DFT results

compound, symmetry, case, functional, theoretical electronic band gap [eV]
(1 1 0) tetragonal Mg₂Pd₃Zn surface, "P4/mmm, tetragonal", t_film = 8.4 Å, hybrid DFT (HSE06), 0.00
NaMnCl3, R-3, "(10-11) surface, 10.8 Å film", hybrid DFT (HSE06), 4.88
1T-vanadium diselenide, -, -, HSE06+D3(BJ), 0.00
Co4As3PS4, Cm, -, hybrid DFT (HSE06), 0.86
hexagonal C₃CoP₃Sr₃, "P6₃/m, hexagonal", -, r2SCAN50, 2.19
(1 0 1) tetragonal As₂CsRh₂ surface, "I4/mmm, tetragonal", t_film = 7.7 Å, SCAN+rVV10, 0.00
AuAsO4, I-4, -, hybrid DFT (HSE06), 3.75
Ag2ClBr, Fmm2, -, hybrid DFT (HSE06), 2.71
(0001) rhombohedral Mo₂Nb₂V₃ surface, "R3̄m, rhombohedral", t_film = 12.5 Å, DFT-PBEsol, 0.00
Ag2SiTe3, Cc, "(010) surface, 19.9 Å film", DFT (r2SCAN), 0.74
monoclinic CuK₂Na₂PdS₄, "Cm, monoclinic", -, PBEsol+DMFT, 0.00
(1 1 0) defect wurtzite HC₂N₃ surface, -, t_film = 7.7 Å, DFT-PBEsol, 3.02